| formula | symmetry | system | method | average outward displacement of the defect's nearest neighbors [angstrom] | maximum host-atom displacement Δr_max [angstrom] |
|---|---|---|---|---|---|
| Ti12PtIn3 | P4/mmm | neutral missing Ti atom (V_Ti) (site 4 of 5), calculated in a cell of 32 atoms | r²SCAN | -0.065 | 0.408 |
| Ti4AuSiN2 | P-6m2 | neutral antisite N on the Si sublattice (N_Si), calculated in a cell of 32 atoms | r²SCAN | -0.026 | 0.102 |
| Cs2NbBr2I4 | I4/mmm | neutral missing Cs atom (V_Cs), calculated in a cell of 36 atoms | r²SCAN | 0.008 | 0.080 |
| Sb2SeTe2 | Pnma | neutral missing Sb atom (V_Sb) (2-fold site), calculated in a cell of 40 atoms | PBEsol | -1.210 | 1.210 |